First-principles data

[PBE0-D3(BJ)//ωB97X-D3(BJ)] gaseous Ir(CH3C(O)O)F5 (remark: the doublet is spin-contaminated, so the true gap may be twice this; strong spin-orbit coupling is left out): doublet energy relative to the quartet state = 21.1 kJ mol⁻¹